Computed values

Al2 Cu1 P1 S2 (space group I4̄m2, #119) / PBEsol / theoretical lowest direct bandgap 1.071 eV
Li1 Rh1 Se2 (space group P3̄m1, #164), under 4 GPa pressure / r2SCAN / theoretical lowest direct bandgap 0.897 eV